Simulation summary

Task: estimate the DFT (PBEsol) result for a (001) film of rubidium bromide (about 10 Å thick, with silver in place of the outermost rubidium).
Answer: mean nearest-neighbour distance 2.921 Å, thickness d from the bottommost to the topmost atom 6.336 Å and distance from a substituent to the closest unsubstituted atom of the slab 2.674 Å

Task: estimate the DFT (PBE) result for CuOsZr2 (110) (#123) (film thickness 6.9 Å).
Answer: mean nearest-neighbour distance 2.748 Å, film thickness measured between the outermost atomic centers 4.707 Å and min. internuclear distance 2.694 Å

Q: What does DFT (PBEsol) give for the (10-10) surface of NiAs-type CrTe (P63/mmc) (7.0 Å film)?
A: The mean nearest-neighbour distance is 2.741 Å, the film thickness measured between the outermost atomic centers is 5.877 Å and the min. internuclear distance is 2.735 Å.

Task: estimate the DFT (PBE) result for Al2As5GaIn2 (010) (#8) (film thickness 4.2 Å).
Answer: mean nearest-neighbour distance 2.472 Å, film thickness measured between the outermost atomic centers 2.886 Å and min. internuclear distance 2.423 Å

Q: What does DFT (PBEsol) give for the (100) surface of Si3C2Ge (Imm2) (9.6 Å film)?
A: The mean nearest-neighbour distance is 1.952 Å, the film thickness measured between the outermost atomic centers is 9.438 Å and the min. internuclear distance is 1.799 Å.

Q: What does DFT (PBEsol) give for the (110) surface of HfZrC2 (P4/mmm) (9.3 Å film)?
A: The mean nearest-neighbour distance is 2.267 Å, the film thickness measured between the outermost atomic centers is 6.974 Å and the min. internuclear distance is 2.201 Å.

Q: What does DFT (PBE) give for niobium hemicarbide (11-20) (#164) (film thickness 7.8 Å)?
A: The mean nearest-neighbour distance is 2.121 Å, the film thickness measured between the outermost atomic centers is 6.099 Å and the min. internuclear distance is 2.085 Å.

Task: estimate the DFT (PBEsol) result for AsCdPSn (11-20) (#160) (film thickness 4.2 Å).
Answer: mean nearest-neighbour distance 2.506 Å, film thickness measured between the outermost atomic centers 3.137 Å and min. internuclear distance 2.444 Å

Task: estimate the DFT (PBE) result for rock-salt lead monoselenide (110) (#225) (film thickness 15.4 Å).
Answer: mean nearest-neighbour distance 2.987 Å, film thickness measured between the outermost atomic centers 13.08 Å and min. internuclear distance 2.914 Å

Task: estimate the DFT (PBEsol) result for Ga2PSb (11-20) (#156) (film thickness 4.1 Å).
Answer: mean nearest-neighbour distance 2.369 Å, film thickness measured between the outermost atomic centers 2.958 Å and min. internuclear distance 2.292 Å

Q: What does DFT (PBE) give for CdMgTe3Zn (11-20) (#156) (film thickness 9.1 Å)?
A: The mean nearest-neighbour distance is 2.714 Å, the film thickness measured between the outermost atomic centers is 7.521 Å and the min. internuclear distance is 2.626 Å.

Q: What does DFT (PBEsol) give for rutile tungsten(IV) oxide (001) (film thickness 6.7 Å)?
A: The mean nearest-neighbour distance is 1.924 Å, the film thickness measured between the outermost atomic centers is 5.151 Å and the min. internuclear distance is 1.895 Å.